Simulation summary

## tetragonal hafnium oxide, Li interstitial
r²SCAN with HSE06 band edges results
remark: the carriers may be the host's own; a lower state may be missing; a further charge may be stable
only stable charge: 1 e

## aluminum replacing hafnium paired with a vacancy of oxygen at the 180-degree domain wall on (010) in polar orthorhombic (Pca21) HfO$_2$, tetragonal mode preserved across the wall, polar layers in registry, charge state +1, defect pair at (0, 0, 0) and (-0.25, -0.25, -0.25) in the nonpolar parent cell, 3-fold coordinated O site, one pair per 53 Å² of wall, wall motion with O remaining inside its cation tetrahedron
r²SCAN+rVV10 results
remark: not checked against measurements; the defect partly reverses its neighbours; the wall slides freely from some places; only estimated from the clean wall's barrier; uncorrected for its images' field, which can attract the wall
highest overall climb for the wall to pass the defect (easier direction): 1.247 eV
highest overall climb for the wall to pass the defect (harder direction): 1.944 eV